Q: What does r2SCAN give for Pt on Al's site in wurtzite AlN (P63mc) (in its lowest form at each charge) (remark: not checked against measurements)?
A: The lowest principal value of the elastic dipole (positive if it expands the crystal) (charge +1, Fermi level at the valence band top) is 7.6 eV, the middle principal value of the elastic dipole (positive if it expands the crystal) (charge +1, Fermi level at the valence band top) is 8.2 eV and the highest principal value of the elastic dipole (positive if it expands the crystal) (charge +1, Fermi level at the valence band top) is 8.2 eV.

Q: What does PBEsol give for La_i in 4H-silicon carbide (ground-state configuration along the migration path) (remark: not checked against measurements)?
A: The lowest principal value of the elastic dipole (positive if it expands the crystal) (charge +3, Fermi level at the valence band top) is 18.5 eV, the middle principal value of the elastic dipole (positive if it expands the crystal) (charge +3, Fermi level at the valence band top) is 43.2 eV and the highest principal value of the elastic dipole (positive if it expands the crystal) (charge +3, Fermi level at the valence band top) is 45.8 eV.

Q: What does DD-r2SCAN give for Ir_Hf in baddeleyite-type hafnium oxide (ground-state structure at each charge state q) (remark: not checked against measurements)?
A: The lowest principal value of the elastic dipole (positive if it expands the crystal) (charge -1, Fermi level at the valence band top) is -6.8 eV, the middle principal value of the elastic dipole (positive if it expands the crystal) (charge -1, Fermi level at the valence band top) is 2.0 eV and the highest principal value of the elastic dipole (positive if it expands the crystal) (charge -1, Fermi level at the valence band top) is 7.3 eV.

Task: estimate the DD-r2SCAN result for H_i–Bi_Si in diamond cubic silicon (Fd-3m, no. 227) (ground-state structure at each charge state q).
Answer: lowest principal value of the elastic dipole (positive if it expands the crystal) (charge 0) 9.8 eV, middle principal value of the elastic dipole (positive if it expands the crystal) (charge 0) 9.8 eV and highest principal value of the elastic dipole (positive if it expands the crystal) (charge 0) 11.9 eV